Computed values

HfCrAlC (hafnium chromium aluminum carbide) in P-6m2, point defect V_Hf⁰, 32-atom simulation cell, with respect to the elemental phases; PBEsol; defect formation energy 4.08 eV
Al3BP2As2 in R3m, point defect As_P⁰ (site 1 of 2), 32-atom simulation cell, with respect to the elemental phases; SevenNet-0 (machine-learned potential); defect formation energy 0.49 eV
Zn6S4SeTe in Cm, point defect V_Zn⁰ (site 5 of 6), 36-atom simulation cell, with respect to the elemental phases; PBEsol; defect formation energy 3.23 eV
Mg6CrMnO8 (magnesium chromium manganese oxide) in P4/mmm, point defect V_Mg⁰ (site 1 of 3), 32-atom simulation cell, with respect to the elemental phases; r2SCAN (remark: doubtful); defect formation energy 1.61 eV
intermetallic TiIr2In in P4/mmm, point defect N_i⁰, 32-atom simulation cell, with respect to the elemental phases; SevenNet-l3i5 (machine-learned potential); defect formation energy 0.05 eV
ordered Sn0.5Si1.5GeC in Pm, point defect V_Si⁰ (site 6 of 6), 32-atom simulation cell, with respect to the elemental phases; r2SCAN; defect formation energy 2.62 eV
Sr2Pd3Ge (strontium palladium germanide) in R-3m, point defect V_Pd⁰, 24-atom simulation cell, with respect to the elemental phases; TPSS (remark: doubtful: it includes the strain energy of another functional's geometry); defect formation energy 1.64 eV
Zr4GeP2 in P2_1/m, point defect H_i⁰, 28-atom simulation cell, with respect to the elemental phases; PBEsol; defect formation energy -0.95 eV
Au2SnSb2 (gold tin antimonide) in R-3m, point defect V_Sn⁰, 35-atom simulation cell, with respect to the elemental phases; PET-OMat-S (machine-learned potential); defect formation energy 1.07 eV
ordered SnS1.25Te0.75 in P3m1, point defect S_i⁰, 36-atom simulation cell, with respect to the elemental phases; rVV10; defect formation energy -0.13 eV
intermetallic RhZn15 in P312, point defect V_Zn⁰ (site 2 of 5), 48-atom cell, Rh-rich growth conditions; PBEsol; defect formation energy 0.19 eV
intermetallic RhCo2Ni3Al6 in Amm2, point defect Al_Ni⁰ (site 2 of 3), 24-atom simulation cell, with respect to the elemental phases; r²SCAN+rVV10 (remark: doubtful: the cells may be in different spin or electronic states, so their differences needn't come from the stated change); defect formation energy 1.58 eV
ordered Rb0.8K0.2I in Immm, point defect K_i⁰, 30-atom simulation cell, with respect to the elemental phases; r²SCAN+rVV10 (remark: doubtful: it includes the strain energy of another functional's geometry); defect formation energy 1.62 eV
intermetallic Ti12ZnGa3 in P4/mmm, point defect Zn_Ti⁰ (site 2 of 5), 32-atom simulation cell, with respect to the elemental phases; r2SCAN; defect formation energy -0.05 eV
BaSrRhGe in R3m, neutral N interstitial, 28-atom cell, from the pure elements; PET-OMAD-S (machine-learned potential); defect formation energy 0.36 eV
Ta2NbMo3 in P4/mmm, neutral Ta vacancy, 24-atom cell, from the pure elements; r2SCAN; defect formation energy 4.99 eV
In3Al2N5 in R-3m, neutral In-on-Al antisite, 70-atom cell, from the pure elements; LDA (remark: doubtful: it includes the strain energy of another functional's geometry); defect formation energy 2.96 eV
Hf4ZrTiN6 (hafnium zirconium titanium nitride) in P3, point defect V_Hf⁰ (site 1 of 2), 36-atom simulation cell, with respect to the elemental phases; PET-MAD-S 1.6 (machine-learned potential); defect formation energy 3.73 eV
MgRuAs (magnesium ruthenium arsenide) in P-62m, point defect V_Ru⁰, 54-atom simulation cell, with respect to the elemental phases; SevenNet-l3i5 (machine-learned potential) (remark: doubtful: it relaxed to a cell whose proportions differ from the given one's by over 8%); defect formation energy 0.48 eV
TlCuTiTe3 (thallium copper titanium telluride) in P-1, point defect Te_Ti⁰, 36-atom simulation cell, with respect to the elemental phases; r2SCAN; defect formation energy 3.18 eV
TaW3S3Se5 in Pm, point defect V_S⁰ (site 1 of 3), 24-atom simulation cell, with respect to the elemental phases; PET-OMat-S (machine-learned potential) (remark: doubtful: it includes the strain energy of another functional's geometry); defect formation energy 3.36 eV
PtSiSb in Pbca, point defect Pt_Si⁰, 24-atom simulation cell, with respect to the elemental phases; AM05 (remark: doubtful: it includes the strain energy of another functional's geometry); defect formation energy 2.06 eV
intermetallic Pt2Al3 in P-3m1, point defect Pt_Al⁰ (11-fold site), 45-atom cell, Pt-rich growth conditions; LDA (remark: doubtful: it includes the strain energy of another functional's geometry); defect formation energy -0.08 eV
intermetallic YRhGa in Pnma, point defect V_Rh⁰, 24-atom simulation cell, with respect to the elemental phases; SG4 (remark: doubtful: it includes the strain energy of another functional's geometry); defect formation energy 1.93 eV
CdFe2O4 (cadmium iron oxide) in I4_1/amd, point defect V_Cd⁰, 28-atom simulation cell, with respect to the elemental phases; HSE06 (remark: doubtful: it includes the strain energy of another functional's geometry); defect formation energy 5.88 eV
NaBiZr2O6 (sodium bismuth zirconium oxide) in C2/m, point defect Na_i⁰, 30-atom simulation cell, with respect to the elemental phases; r2SCAN; defect formation energy -0.08 eV
WSTe, point defect V_Te⁰ in a sheet, 48-atom simulation cell, with respect to the elemental phases; PET-OMat-S (machine-learned potential); defect formation energy 1.66 eV
ordered Cd0.2Hg0.8S0.4Se0.6 in Imm2, point defect Cd_Hg⁰ (site 2 of 4), 30-atom simulation cell, with respect to the elemental phases; r2SCAN; defect formation energy -1.16 eV
Mg2Pt6B (magnesium platinum boride) in P4/mmm, point defect Pt_Mg⁰, 36-atom simulation cell, with respect to the elemental phases; r²SCAN+SOC; defect formation energy 3.04 eV
intermetallic Ag3CuIn8 in P422, point defect Ag_i⁰, 24-atom simulation cell, with respect to the elemental phases; HSE06 (remark: doubtful: it includes the strain energy of another functional's geometry); defect formation energy 0.94 eV
V3Ta2NbC6 (vanadium tantalum niobium carbide) in P4mm, point defect v_Ta⁰ (site 2 of 2), 48-atom simulation cell, with respect to the elemental phases; PET-MAD-S 1.6 (machine-learned potential); defect formation energy 4.71 eV
KAl2NbO6 (potassium aluminum niobium oxide) in C2/c, point defect V_O⁰ (site 2 of 3), 40-atom simulation cell, with respect to the elemental phases; MS1 (remark: doubtful: it includes the strain energy of another functional's geometry); defect formation energy 6.45 eV